Computed values

Q: What does DFT-r2SCAN give for BaMg2Ag4Al (space group R-3m)?
A: The NN Ag–Al separation is 2.64 Å, the NN Mg–Ag separation is 2.75 Å and the NN Ba–Ag separation is 3.54 Å.

Q: What does DFT-r2SCAN give for Y4Cu3Au (space group Pmm2)?
A: The nearest-neighbour Cu–Cu distance is 2.69 Å, the NN Cu–Au separation is 2.79 Å and the NN Y–Cu separation is 2.83 Å.

Q: What does DFT-r2SCAN give for V2MoB2 (space group P4/mbm)?
A: The nearest-neighbour B–B distance is 1.81 Å, the NN V–B separation is 2.29 Å and the NN Mo–B separation is 2.37 Å.

Q: What does DFT-r2SCAN give for Zr2Ni3CuGa2 (space group P3m1)?
A: The NN Ni–Ga separation is 2.42 Å, the NN Cu–Ga separation is 2.50 Å and the NN Zr–Ni separation is 2.62 Å.

Q: What does DFT-r2SCAN give for Y4Pt2In5 (space group P2/m)?
A: The nearest-neighbour Pt–Pt distance is 2.86 Å, the NN Y–Pt separation is 2.86 Å, the NN Pt–In separation is 2.89 Å and the nearest-neighbour In–In distance is 2.98 Å.

Task: estimate the DFT-r2SCAN result for Cs2CdThO4 (space group P2/m).
Answer: NN Th–O separation 2.33 Å, NN Cd–O separation 2.40 Å and NN Cs–O separation 2.96 Å

Task: estimate the r2SCAN+rVV10 result for Sr3GeBr2 (space group Immm).
Answer: NN Sr–Ge separation 3.05 Å and NN Sr–Br separation 3.16 Å

Q: What does DFT-r2SCAN give for Hf5Co4Cu (space group P4/mmm)?
A: The NN Hf–Co separation is 2.74 Å and the NN Hf–Cu separation is 2.79 Å.

Q: What does DFT-r2SCAN give for SrRhO2 (space group Cmcm)?
A: The NN Rh–O separation is 2.02 Å and the NN Sr–O separation is 2.55 Å.

Task: estimate the DFT-r2SCAN result for Ac4Mg3Cd (space group P4/mmm).
Answer: NN Ac–Cd separation 3.54 Å and NN Ac–Mg separation 3.55 Å

Task: estimate the r2SCAN+rVV10 result for CsRbPtTe2 (space group Imm2).
Answer: NN Pt–Te separation 2.66 Å, NN Rb–Te separation 3.67 Å and NN Cs–Te separation 3.73 Å

Q: What does DFT-r2SCAN give for FeRh3Sb8 (space group P2/m)?
A: The NN Fe–Sb separation is 2.62 Å and the NN Rh–Sb separation is 2.63 Å.

Task: estimate the DFT-r2SCAN result for La4RuAg (space group F-43m).
Answer: NN La–Ru separation 2.81 Å, nearest-neighbour Ag–Ag distance 3.11 Å and NN La–Ag separation 3.43 Å

Task: estimate the DFT-r2SCAN result for FeRhIr3 (space group P-1).
Answer: NN Fe–Ir separation 2.63 Å, nearest-neighbour Ir–Ir distance 2.64 Å and NN Rh–Ir separation 2.64 Å

Task: estimate the DFT-r2SCAN result for KCr3Te3 (space group P63/m).
Answer: NN Cr–Te separation 2.75 Å and NN K–Te separation 3.68 Å

Q: What does DFT-r2SCAN give for Mg3Ag2Zn (space group P4/mmm)?
A: The NN Mg–Zn separation is 2.84 Å and the NN Mg–Ag separation is 2.85 Å.

Task: estimate the r2SCAN+U result for Cu2Fe3Ti(PO4)6 (space group P1).
Answer: NN P–O separation 1.50 Å, NN Ti–O separation 1.86 Å, NN Fe–O separation 1.88 Å and NN Cu–O separation 2.01 Å

Q: What does r2SCAN+rVV10 give for Ba7AsS5 (space group Cmcm)?
A: The NN Ba–S separation is 3.11 Å and the NN Ba–As separation is 3.31 Å.

Task: estimate the DFT-r2SCAN result for Ni2SnGe (space group P-6m2).
Answer: nearest-neighbour Ni–Ni distance 2.37 Å, NN Ni–Ge separation 2.48 Å and NN Ni–Sn separation 2.54 Å

Task: estimate the DFT-r2SCAN result for FeRuPt6 (space group C2/m).
Answer: NN Fe–Pt separation 2.72 Å and NN Ru–Pt separation 2.74 Å

Q: What does DFT-r2SCAN give for VNi15Sn4 (space group P4/mmm)?
A: The nearest-neighbour Ni–Ni distance is 2.45 Å, the NN V–Ni separation is 2.45 Å and the NN Ni–Sn separation is 2.59 Å.

Task: estimate the r2SCAN+rVV10 result for Al(SH)Se (space group Cm).
Answer: NN H–S separation 1.35 Å, NN Al–S separation 2.19 Å and NN Al–Se separation 2.43 Å

Q: What does DFT-r2SCAN give for RaBi2F8 (space group C2/m)?
A: The NN Bi–F separation is 2.33 Å and the NN Ra–F separation is 2.81 Å.

Task: estimate the DFT-r2SCAN result for YMo2B6 (space group Immm).
Answer: nearest-neighbour B–B distance 1.72 Å, NN Mo–B separation 2.23 Å and NN Y–B separation 2.78 Å

Q: What does DFT-r2SCAN give for Rb3HSe2O8 (space group C2/c)?
A: The NN H–O separation is 1.21 Å, the NN Se–O separation is 1.63 Å and the NN Rb–O separation is 2.86 Å.

Q: What does DFT-r2SCAN give for CaIr2Si2 (space group I4/mmm)?
A: The NN Ir–Si separation is 2.39 Å and the NN Ca–Si separation is 3.15 Å.

Q: What does r2SCAN+rVV10 give for LaUSe4 (space group C2/m)?
A: The NN U–Se separation is 2.72 Å and the NN La–Se separation is 2.99 Å.

Q: What does r2SCAN+rVV10 give for PtPb3Bi (space group P42/mnm)?
A: The nearest-neighbour Pt–Pt distance is 2.80 Å, the NN Pt–Bi separation is 2.82 Å and the NN Pt–Pb separation is 2.94 Å.

Q: What does DFT-r2SCAN give for hexagonal K2SiF6 (space group P63mc)?
A: The NN Si–F separation is 1.69 Å and the NN K–F separation is 2.78 Å.

Q: What does r2SCAN+U+rVV10 give for Rb3CrBr6 (space group R-3c)?
A: The NN Cr–Br separation is 2.54 Å and the NN Rb–Br separation is 3.39 Å.

Q: What does r2SCAN+rVV10 give for C3H2F3N3S (space group P21/c)?
A: The NN H–N separation is 1.02 Å, the NN C–N separation is 1.29 Å, the NN C–F separation is 1.34 Å and the NN C–S separation is 1.73 Å.

Task: estimate the DFT-r2SCAN result for HfTi2Mn (space group Immm).
Answer: NN Ti–Mn separation 2.49 Å and NN Hf–Mn separation 2.77 Å